According to HSE03, MnSiN₂ [No. 33] has a total magnetic moment per atom of 0.00 μ_B/atom.

At the revPBE level, Ni₂SeO [No. 123] (P = 7.5 GPa) shows a total magnetic moment per atom of 0.25 μ_B/atom.

At the r2SCAN level, ZrVS₄ [No. 164] (+1% biaxial strain parallel to (0001)) shows a total magnetic moment per atom of 0.17 μ_B/atom.

At the LDA level, YZrFe₄ [No. 216] shows a total magnetic moment per atom of 0.93 μ_B/atom.

According to PBE, BiNiO₃ [No. 161] (remark: doubtful) has a total magnetic moment per atom of 0.17 μ_B/atom.

According to HSE06, CdCu3SnSiO8 [R3m] (-3% biaxial strain in the (0001) plane) has a total magnetic moment per atom of 0.21 μ_B/atom.

According to RPBE, hexagonal MnNiGe [P63/mmc] (+3% uniaxial strain along [1-100]) has a total magnetic moment per atom of 1.06 μ_B/atom.

At the PBE level, TiRuO₄ [No. 14] (+1% biaxial strain parallel to (010)) shows a total magnetic moment per atom of 0.10 μ_B/atom.

At the PBE level, gamma′-Fe₂Ni₂N (+2.4% biaxial strain parallel to (001)) shows a total magnetic moment per atom of 1.27 μ_B/atom.

According to PBE+U, NaCoAlF₆ [No. 150] has a total magnetic moment per atom of 0.33 μ_B/atom.

According to PBEsol, Co₂GaSn [No. 123] (P = 9 GPa) has a total magnetic moment per atom of 0.33 μ_B/atom.

When CoFe (Pm-3m) at ambient pressure is measured, the saturation moment per atom is 2.5 μB (0 K). At the r2SCAN level, CoFe [R-3m] (at 7.5 GPa) shows a total magnetic moment per atom of 2.24 μ_B/atom.

At the revPBE level, MnNiCl₄ [No. 65] shows a total magnetic moment per atom of 0.50 μ_B/atom.

According to r2SCAN, Rb₂AgFe₃F₁₂ [No. 12] has a total magnetic moment per atom of 0.28 μ_B/atom.

At the PBE level, MnCoPd3Ni3 [P-4m2] (+1% biaxial strain in the (001) plane, other dimensions held) shows a total magnetic moment per atom of 1.08 μ_B/atom.

According to PBEsol, WVO₄ [No. 65] has a total magnetic moment per atom of 0.34 μ_B/atom.

According to PBE, TaNb₆Co₆C₈ [No. 175] has a total magnetic moment per atom of 0.00 μ_B/atom.

According to LDA, a two-dimensional structure of NiSnO₂Cl₂ (uniaxial strain of +0.75% parallel to the shortest primitive vector) has a total magnetic moment per atom of 0.33 μ_B/atom.

At the PBE level, SrCo2O3 [Cmmm] (-1.6% biaxial strain in the (010) plane) shows a total magnetic moment per atom of 0.44 μ_B/atom.

According to HSE06, ScVBr6 [P-31m] (on the lattice of ScVCl6) has a total magnetic moment per atom of 0.25 μ_B/atom.

At the r2SCAN level, Rb2Co4O7 [C2/m] shows a total magnetic moment per atom of 0.00 μ_B/atom.

According to PBE+U, KCr₁₁O₁₇ [No. 160] has a total magnetic moment per atom of 1.14 μ_B/atom.

According to revPBE, MnPdNiIn [No. 216] has a total magnetic moment per atom of 1.06 μ_B/atom.

According to PBE, Cu₂FeGeTe₄ [No. 121] (P = 4 GPa) has a total magnetic moment per atom of 0.41 μ_B/atom.